Task: estimate the r²SCAN on r²SCAN+rVV10 geometries result for a surface Hf atom (bonded to 6 O, and to F of the adsorbate; 1.6 Å below the adsorbate-free surface's top heavy atom) beside reacted WF6 (split into F5H2NW (with NH2 from the slab, on Hf and O) and F (on Hf)) on aminated m-HfO2(001) (3.8 μ-NH2 nm⁻², 3.8 μ-OH nm⁻²) (areal coverage of 0.95 per square nanometer) (remark: the surface is metastable, as it has a lower form; other products may be lower).
Answer: Q_Bader of Hf (ground state) 2.69 e and Bader charge of Hf with the core hole (hole charge included) 2.85 e

Task: estimate the PBEsol result for the band of the Si-O stretch of O bonded to Si and Ta (mixed with the motion of the slab's own bonds; one mode per cell) at the reacting site before the step Ta-O-H* + HfCl4 → Ta-O-HfCl3* + HCl (earlier: TaCl5 binds at O-H and loses Cl as HCl, then H2O replaces the grafted group's Cl with OH, releasing HCl (four times)) on α-cristobalite SiO2(101) surface with 4.9 single silanol groups per nm² (cell area 1.6 nm²) (remark: not checked against measurements; rough, from few k-points).
Answer: infrared intensity per cell, sum of the two in-plane polarizations 150 km/mol